Computed values

r2SCAN with HSE06 band edges predicts that antisite Sc on the Ba sublattice in Sc2BaSi3O10 (P21/m, #11) has a zero-phonon energy for hole capture at a centre of charge 0 of 4.60 eV, a relaxation energy E_rel (hole capture, initial charge 0) of 1.05 eV, a ⟨ħω⟩ (h⁺ capture, initial q = 0) of 69 meV, a lower-bound estimate of the Huang–Rhys parameter S for hole trapping in charge state 0 of 15.3, a classical hole capture barrier from the configuration coordinate diagram (initial charge 0) of 3.02 eV and an Eem (radiative h⁺ capture, initial charge 0) of 3.56 eV.